formula	space group	system	functional	remark	result
α-quartz SiO2	-	nearest-neighbor N_O–H_i pair, charge state 0	r2SCAN	-	q_Bader(Si) averaged over 2 atoms 1.9 Å from the defect center 3.20 e; Bader effective charge of an individual O atom at a distance of 2.5 Å from the defect center -1.62 e; Bader effective charge of an individual O atom at a distance of 2.7 Å from the defect center -1.62 e; Bader effective charge of an individual O atom at a distance of 2.8 Å from the defect center -1.62 e; Bader effective charge of an individual O atom at a distance of 2.9 Å from the defect center -1.62 e; q_Bader(O) averaged over 2 atoms 3.0 Å from the defect center -1.62 e
bare Si(100) p(2×2) surface with tilted dimers	-	surface Si atom (bonded to 3 Si, and to C of the adsorbate; 0.3 Å below the adsorbate-free surface's top heavy atom) beside reacted AlMe2(OiPr) (split into C4H10AlO (on Si) and CH3 (on Si)), θ = 0.85 nm⁻²	r2SCAN on r2SCAN+rVV10 geometries	other products may be lower	Bader atomic charge q(Si) in the electronic ground state 0.81 e; Si Bader charge (core-hole state, incl. hole charge) -0.62 e
4H-SiC	P63mc	vacancy of C next to interstitial H, 4H polytype, charge +3, on the C site with 4 Si at 1.89 Å, atom: Si with 3 C at 1.82 Å, 2.2 Å from the defect	r2SCAN	the vacancy's electrons may be shared out unevenly	ground-state q_Bader(Si) 2.53 e; Si Bader charge variation ΔQ with respect to the perfect lattice -0.20 e
bare β-Si3N4(0001)	-	surface Si atom (bonded to 3 N, and to C of the adsorbate; 0.2 Å below the adsorbate-free surface's top heavy atom; one of 3 alike) beside reacted GaMe3 (split into Ga (on N) and 3 × CH3 (on Si)), coverage 0.67 per nm²	r2SCAN on r2SCAN+rVV10 geometries	the surface is metastable, as it has a lower form; other products may be lower	Bader atomic charge q(Si) in the electronic ground state 2.98 e; Si Bader charge (core-hole state, incl. hole charge) 2.58 e
bare NiSi(010), in the setting Pnma, whose b is the shortest axis	-	surface Si atom (bonded to 4 Ni and Si, and to O of the adsorbate; level with the adsorbate-free surface's top heavy atom) beside intact adsorbed EtCOOH, coverage 0.89 per nm²	r2SCAN on r2SCAN+rVV10 geometries	the thin slab distorts; the surface is metastable, as it has a lower form; at best metastable, as a reacted form is lower; a bond of the surface opens	Bader atomic charge q(Si) in the electronic ground state 1.18 e; Si Bader charge (core-hole state, incl. hole charge) 0.47 e
CoSi2(111) (bare, Si-Co-Si termination)	-	surface Si atom (bonded to 3 Co and 2 Si, and to O of the adsorbate; 1.4 Å below the adsorbate-free surface's top heavy atom) beside reacted N2O (split into N2 (on Co) and O (on Si)), θ = 0.91 nm⁻²	r2SCAN on r2SCAN+rVV10 geometries	other products may be lower	Bader atomic charge q(Si) in the electronic ground state 1.15 e; Si Bader charge (core-hole state, incl. hole charge) 0.31 e
bare C54-phase TiSi2(001)	-	surface Si atom (bonded to Si and 4 Ti, and to Hf of the adsorbate; level with the adsorbate-free surface's top heavy atom; one of 2 alike) beside intact adsorbed HfI4, θ = 0.64 nm⁻²	r2SCAN on r2SCAN+rVV10 geometries	the thin slab distorts; the surface is metastable, as it has a lower form	Bader atomic charge q(Si) in the electronic ground state -0.67 e; Si Bader charge (core-hole state, incl. hole charge) -1.18 e
Si0.5Ge0.5(100) with all dimers as OH–Si–Ge–H, alternating in orientation along the row	-	surface Si atom (bonded to O, Si and Ge, and to O of the adsorbate; 1.4 Å below the adsorbate-free surface's top heavy atom) beside reacted acetic acid (inserted into a surface Ge-Si bond), θ = 0.82 nm⁻²	r2SCAN on r2SCAN+rVV10 geometries	one random arrangement of the alloy; other products may be lower	Bader atomic charge q(Si) in the electronic ground state 1.74 e; Si Bader charge (core-hole state, incl. hole charge) 1.11 e